- Cu3PSe3S (space group Cm), (110) surface, ending in half a plane of Cu over Se, from the bulk band edges: r2SCAN meta-GGA valence band maximum below the vacuum level 4.7 eV
- tetragonal PtS, As_S: r2SCAN with HSE06 band edges trap level E_t − E_v (0/1-) 0.08 eV, trap depth E_c − E_t (0/1-) 1.58 eV
- Ta₇Nb₂ (0001) surface (space group No. 164), Ta-terminated, with Ta and Ta beneath: r2SCAN meta-GGA work function 3.9 eV
- Ba₂ZnWO₆ (100) surface (space group No. 225), terminated by a half layer of Ba, with O beneath, from the bulk band edges: r2SCAN meta-GGA valence band maximum below the vacuum level 3.9 eV
- LiBO2 (space group I-42d), Gd on Li's site, in the growth that favours it most: r2SCAN with HSE06 band edges ΔE_f(q = +2) with the Fermi energy at the VBM -4.75 eV, ΔE_f(q = +1) with the Fermi energy at the VBM 1.92 eV, ΔE_f(q = 0) with the Fermi energy at the VBM 7.96 eV, ΔE_f(q = -1) with the Fermi energy at the VBM 15.66 eV, ΔE_f(q = -2) with the Fermi energy at the VBM 23.90 eV, ΔE_f(q = -3) with the Fermi energy at the VBM 32.52 eV
- CdInPSe (space group No. 160), Dy_Cd, in the growth environment that most promotes this defect: r2SCAN+rVV10 with HSE06 band edges ΔE_f(q = +1) with the Fermi energy at the VBM 0.21 eV, ΔE_f(q = 0) with the Fermi energy at the VBM 1.56 eV
- Ca₂BiVO₆ (space group No. 36), Sn_Bi: HSE06 hybrid DFT trap level E_t − E_v (1+/0) 2.20 eV, trap depth E_c − E_t (1+/0) 2.01 eV, trap level E_t − E_v (0/1-) 2.28 eV, trap depth E_c − E_t (0/1-) 1.93 eV
- AgScP₂Se₆ (space group No. 163), V_P, in the growth environment that most promotes this defect: r2SCAN+rVV10 with HSE06 band edges ΔE_f(q = +1) with the Fermi energy at the VBM 0.94 eV, ΔE_f(q = 0) with the Fermi energy at the VBM 1.94 eV, ΔE_f(q = -1) with the Fermi energy at the VBM 3.12 eV
- alpha-GaF₃, Sn_Ga: r2SCAN with HSE06 band edges trap level E_t − E_v (1+/0) 6.45 eV, trap depth E_c − E_t (1+/0) 1.30 eV, trap level E_t − E_v (0/1-) 6.59 eV, trap depth E_c − E_t (0/1-) 1.16 eV
- Zn₃BeS₄ (310) surface (space group No. 215), terminated by Zn (out of Zn₂S₂), with S, Zn₂S (out of Zn₂S₂), S, Be (out of ZnBe) and S beneath, from the bulk band edges: r2SCAN meta-GGA valence band maximum below the vacuum level 5.7 eV
- beta-TeO2 (space group Pbca), (001) surface, ending in Te over 2 O, from the bulk band edges: r2SCAN+rVV10 valence band maximum below the vacuum level 5.3 eV
- BaAs₂ (space group No. 7), self-trapped electron polaron: r2SCAN+rVV10 (remark: no self-trapped carrier was found) energy gain upon self-trapping 0.00 eV